First-principles data

* tetragonal Ge3Si2C (I-4m2, no. 119): PBEsol formation energy 0.38 eV per atom
* trigonal PtSn2S2Se4 (P3m1, no. 156): LDA (remark: doubtful: it includes the strain energy of another functional's geometry) formation energy -0.35 eV per atom
* hexagonal AlPtY (P-62m, no. 189): WC formation energy -1.14 eV per atom
* orthorhombic AgCuY2 (Amm2, no. 38): LDA (remark: doubtful: it includes the strain energy of another functional's geometry) formation energy -0.22 eV per atom
* rhombohedral In6CdSr3O12Te (R3m, no. 160): r²SCAN+D3(BJ)-ATM (remark: doubtful: it includes the strain energy of another functional's geometry) formation energy -1.86 eV per atom
* triclinic AlInCu2OSe3 (P1, no. 1): PBEsol+D3(BJ) (remark: doubtful: it includes the strain energy of another functional's geometry) formation energy -0.61 eV per atom
* tetragonal Zn2CuMg3 (P4/mmm, no. 123): r²SCAN+D3(BJ)+SOC formation energy -0.07 eV per atom
* trigonal Zn2BeTe3 (P3m1, no. 156): r²SCAN+rVV10 (remark: doubtful: it includes the strain energy of another functional's geometry) formation energy -0.48 eV per atom
* hexagonal RbKS (P6_3/mmc, no. 194): PBEsol formation energy -0.96 eV per atom
* tetragonal Ag2ScY (P4/mmm, no. 123): HSE06 formation energy -0.32 eV per atom
* monoclinic In3Sc2YS6 (C2/m, no. 12): r²SCAN formation energy -1.56 eV per atom
* MoTaNbC3 (P-3m1): PBEsol formation energy -0.42 eV per atom
* tetragonal SrLiN (P4_2/mmc, no. 131): PBEsol formation energy -0.58 eV per atom
* orthorhombic MoTiN (Pmn2_1, no. 31): r²SCAN+SOC formation energy -0.99 eV per atom
* tetragonal Zr4C3N (P4/mmm, no. 123): MS0 formation energy -1.17 eV per atom
* ZrSnGe2O8 (Imm2): optB88-vdW (remark: doubtful: it includes the strain energy of another functional's geometry) formation energy -2.25 eV per atom
* Cs3Na3P2 (R-3m): PBEsol+D3 formation energy -0.37 eV per atom
* monoclinic Ni7CoTi4 (P2/m, no. 10): r²SCAN formation energy -0.33 eV per atom
* orthorhombic InAuSSe (I2_12_12_1, no. 24): SCAN+rVV10 (remark: doubtful: it includes the strain energy of another functional's geometry) formation energy -0.35 eV per atom
* trigonal ZrMo2CN2 (P3m1, no. 156): PBEsol formation energy -0.63 eV per atom
* tetragonal Ir3VTi4 (I4/mmm, no. 139): PET-OMat-S (machine-learned potential) formation energy -0.76 eV per atom
* orthorhombic Al5P3Se3 (Pmm2, no. 25): PET-MAD-S 1.6 (machine-learned potential) formation energy -0.86 eV per atom
* orthorhombic PdIrCa (Imma, no. 74): LAK (remark: doubtful: it includes the strain energy of another functional's geometry) formation energy -0.54 eV per atom
* Zr4Ti2AgIn (Pm): PBEsol formation energy -0.13 eV per atom
* rhombohedral SnPb3S3Se (R3m, no. 160): AM05 (remark: doubtful: it includes the strain energy of another functional's geometry) formation energy -0.48 eV per atom
* Li2GaBS4 (I-4): MACE-MPA-0+D3(BJ) (machine-learned potential) formation energy -1.01 eV per atom
* trigonal Ce2O2Te (P-3m1, no. 164): PBEsol formation energy -2.80 eV per atom
* tetragonal InCuZnMgS4 (I-4, no. 82): r²SCAN-L formation energy -0.94 eV per atom
* antiperovskite Ba3SnO (Pm-3m): SCAN formation energy -1.63 eV per atom
* monoclinic Al3InTeSe3 (Cm, no. 8): r²SCAN+rVV10 (remark: doubtful: it includes the strain energy of another functional's geometry) formation energy -0.67 eV per atom
* tetragonal In2Ir (P4/mmm, no. 123): HSE06 (remark: doubtful: it includes the strain energy of another functional's geometry) formation energy -0.24 eV per atom
* LuAlBr2Cl4 (P1): LDA (remark: doubtful: it includes the strain energy of another functional's geometry) formation energy -1.97 eV per atom